DFT results

| Compound | Symmetry | Case | Method | Result | experiment |
|---|---|---|---|---|---|
| PReTcV | No. 82 | - | GGA-PBE | density 11.27 g/cm^3; ΔE vs. competing phases 31 meV per atom; cohesion energy 6.36 eV/atom; Fermi-level density of states 0.67 per eV per atom | - |
| Br₆K₂Pt | No. 14 | - | r2SCAN+D3 | calculated energy band gap 1.62 eV | - |
| FeO₅Rb₂V | No. 4 | - | r²SCAN | calculated energy band gap 2.63 eV | - |
| Ti3N | P6322 | - | linear response in PBEsol | λ_e-ph 0.22 | - |
| Mo₉Si₂Ti₂Zr₅ | No. 156 | - | GGA-PBE | density 7.70 g/cm^3; ΔE vs. competing phases 109 meV per atom; cohesion energy 6.21 eV/atom; Fermi-level density of states 0.83 per eV per atom | - |
| Cs₂Pt₃S₄ | No. 69 | - | GGA-PBE | density 6.30 g/cm^3; ΔE vs. competing phases -35 meV per atom; cohesion energy 4.13 eV/atom | - |
| PbHgF6 | P21/m | - | GGA-PBEsol | density 8.23 g/cm^3 | - |
| Au₂Fe₂Rh | No. 139 | - | r²SCAN | formation enthalpy -0.01 eV/atom | - |
| Cr₂O₄Rh | No. 227 | - | r2SCAN+U | density 5.80 g/cm^3; ΔE vs. competing phases 185 meV per atom | - |
| Li₂MnPbS₄ | No. 121 | - | r²SCAN | density 4.02 g/cm^3; cohesion energy 3.51 eV/atom; Fermi-level density of states 0.243 per eV per atom | - |
| Cu3FeCl6 | R-3 | - | r2SCAN+rVV10 | density 4.04 g/cm^3; cohesion energy 3.35 eV/atom | - |
| inverse spinel O₄SnZn₂ | No. 74 | - | r²SCAN | mean atomic volume 11.6 A^3/atom | - |
| defect chalcopyrite Ga₂S₄Zn | - | - | r2SCAN+rVV10 | density 3.84 g/cm^3; ΔE vs. competing phases -32 meV per atom; cohesion energy 3.74 eV/atom | density = 3.8 g/cm³ (defect chalcopyrite, structure uncertain) |
| O₄SYb | No. 181 | - | GGA-PBE | density 4.73 g/cm^3; ΔE vs. competing phases 5 meV per atom; cohesion energy 4.95 eV/atom | - |
| F₅Sb | No. 2 | - | r2SCAN+D4 | magnetic moment per atom 0.00 Bohr magnetons per atom | - |
| CrCsI₅K | No. 105 | - | r²SCAN | magnetic moment per atom 0.38 Bohr magnetons per atom | - |
| Co₂O₂(SO₄)·3H₂O | No. 15 | - | r2SCAN+rVV10 | formation enthalpy -1.20 eV/atom | - |
| Cl₄Cs₂Hg | No. 11 | - | r2SCAN+rVV10 | density 4.25 g/cm^3; ΔE vs. competing phases 19 meV per atom; cohesion energy 2.80 eV/atom | - |
| O₄SiTi | No. 181 | - | GGA-PBE | mean atomic volume 17.1 A^3/atom | - |
| Cs2MoO2F4 | Imm2 | - | r2SCAN+rVV10 | magnetic moment per atom 0.00 Bohr magnetons per atom | - |
| Fe₂O₅Sr₂ | No. 65 | transition: Néel | r2SCAN+U fit to orders, Monte Carlo | antiferromagnetic ordering temperature T_N by total-energy mapping 756 K | Fe2O5Sr2 (Ima2): Néel temperature = 700 K |
| Co₄Fe₅Ge₃O₁₆ | No. 5 | - | HSE | calculated energy band gap 0.84 eV | - |
| Al₃BN₄ | No. 6 | - | DD-RSH-CAM | calculated energy band gap 6.43 eV | - |
| AgSeTl | No. 216 | - | r2SCAN+rVV10 | calculated energy band gap 0.32 eV | - |
| Pd2OF2 | I41/amd | - | r²SCAN | mean atomic volume 18.8 A^3/atom | - |
| Al₃Dy₃IrSi₂ | No. 189 | - | GGA-PBE | density 7.77 g/cm^3; ΔE vs. competing phases -35 meV per atom; Fermi-level density of states 0.25 per eV per atom | - |
| AgBi₂ClS₃ | No. 11 | - | r²SCAN | magnetic moment per atom 0.00 Bohr magnetons per atom | - |
| CsF₇Tl₂ | No. 139 | - | HSE | calculated energy band gap 3.10 eV | - |
| Na₅Ni₂O₇ | No. 12 | - | r2SCAN+U | formation enthalpy -1.11 eV/atom | - |
| Ag₄K₂Se₃ | No. 12 | - | GGA-PBE | density 5.31 g/cm^3; ΔE vs. competing phases -6 meV per atom; cohesion energy 2.71 eV/atom; Fermi-level density of states 0.01 per eV per atom | - |
| Na2OH6F6 | P21/c | - | r2SCAN+rVV10 | magnetic moment per atom 0.00 Bohr magnetons per atom | - |
| C₄O₂S₄ | No. 14 | - | r2SCAN+D4 | density 2.06 g/cm^3; ΔE vs. competing phases 271 meV per atom | - |